Computed values

Formula, Space group, System, Functional, Remark, Result
Nb₂CoNiSi₂, R-3m, -, DFT-HSE06, -, DOS near E_F (about ±0.2 eV) 0.376 states/eV per atom
Au₂In₂C₃, R3m, -, WC, "doubtful: the average over energy may be far from the value at the Fermi level itself, and can even change the other way", DOS near E_F (about ±0.2 eV) 0.376 states/eV per atom
Pd3CoPtNi5, Pm, -, BEEF-vdW, -, DOS near E_F (about ±0.2 eV) 1.367 states/eV per atom; spin polarisation of the electronic states near the Fermi level -70.39 %; max. atomic spin moment m_s 1.883 μ_B
Ti4MgSiC2, P-6m2, -, DFT-PBEsol, -, DOS near E_F (about ±0.2 eV) 0.554 states/eV per atom; arithmetic mean of the Voigt and Reuss shear moduli 68.96 GPa; E_Hill 175.5 GPa; elastic tensor component C11 269.7 GPa; elastic tensor component C12 76.11 GPa; elastic tensor component C13 57.68 GPa
Mg₄Au₃Sn, R-3m, constrained to the Mg₄Au₃Ga lattice, DFT-PBEsol, -, DOS near E_F (about ±0.2 eV) 0.284 states/eV per atom
Hf₄MgN₂Se, P-6m2, -, LAK, -, DOS near E_F (about ±0.2 eV) 0.387 states/eV per atom
LaNi₂Sb₂, I4/mmm, -, DFT-r2SCAN, -, DOS near E_F (about ±0.2 eV) 0.396 states/eV per atom
BaLaTi₂O₆, P4/mmm, at 10 GPa, v2-sregTM, -, DOS near E_F (about ±0.2 eV) 0.256 states/eV per atom
TaMo3, Immm, -, vdW-DF3-opt1, -, DOS near E_F (about ±0.2 eV) 0.482 states/eV per atom; mean carrier speed at the Fermi energy 7.424 10⁵ m/s
theta-Al₂Cu, I4/mcm, uniaxial strain ∥ [100]: -2.25%, DFT-r2SCAN, -, DOS near E_F (about ±0.2 eV) 0.318 states/eV per atom; elastic strain energy 3.282 meV/atom; uniaxial normal stress (compression negative) -3.265 GPa
InGa₂BAs₄, R3m, -, DFT-PBEsol, -, DOS near E_F (about ±0.2 eV) 0.039 states/eV per atom
Ca₅Au₄Mg, P4/mmm, "+2.4% [001] uniaxial strain, lateral dimensions fixed", SOGGA, -, DOS near E_F (about ±0.2 eV) 0.679 states/eV per atom; elastic strain energy 2.187 meV/atom; uniaxial normal stress (compression negative) 1.212 GPa